With B2GP-PLYP-D3(BJ)//ωB97X-D3(BJ), we obtain for the gas-phase dissociative ionization e⁻ + Hf(OMe)4(thf) → Hf(OMe)4⁺ + THF + 2 e⁻ (thf: tetrahydrofuran) (remark: not checked against measurements) a thermochemical threshold energy at 0 K of 9.78 eV.
With r2SCAN-D4//ωB97X-D3(BJ), we obtain for the gas-phase dissociative electron attachment e⁻ + SbH2(OSiMe3) → SbH2⁻ + OSiMe3 (remark: not checked against measurements) a thermochemical threshold energy at 0 K of 1.92 eV.
With ωB97M-V//ωB97X-D3(BJ), we obtain for the gas-phase dissociative ionization e⁻ + S(NEtMe)2 → S(NEtMe) + NEtMe⁺ (rearranged) + 2 e⁻ (remark: not checked against measurements) a thermochemical threshold energy at 0 K of 7.22 eV.
Calculations on the gas-phase ion-pair formation e⁻ + Ti(tBu)(OMe)3 → Ti(OMe)3⁻ + tBu⁺ + e⁻ with PBE0-D3(BJ)//ωB97X-D3(BJ) (remark: not checked against measurements) yield a thermochemical threshold energy at 0 K of 8.77 eV.
With PBE0-D3(BJ)//ωB97X-D3(BJ), we obtain for the gas-phase dissociative electron attachment e⁻ + Co(CO)2(NO)(thf) → Co(CO)(NO)(thf)⁻ (as loosely held pieces) + CO (thf: tetrahydrofuran) (remark: not checked against measurements) a thermochemical threshold energy at 0 K of 0.35 eV.
With CCSD(T)//ωB97X-D3(BJ), we obtain for the gas-phase dissociative electron attachment e⁻ + MgH(NEt2) → MgH⁻ + NEt2 (remark: not checked against measurements) a thermochemical threshold energy at 0 K of 2.30 eV.
With CCSD(T)//ωB97X-D3(BJ), we obtain for the gas-phase dissociative ionization e⁻ + NbEtCl4 → NbEtCl3⁺ + Cl + 2 e⁻ (remark: not checked against measurements; some of this molecule's thresholds have a large triples correction) a thermochemical threshold energy at 0 K of 10.44 eV.
Calculations on the gas-phase dissociative electron attachment e⁻ + MnCp(CO)(SMe2) → Mn(CO)(SMe2) + Cp⁻ with r2SCAN-D4//ωB97X-D3(BJ) (remark: not checked against measurements) yield a thermochemical threshold energy at 0 K of 2.00 eV.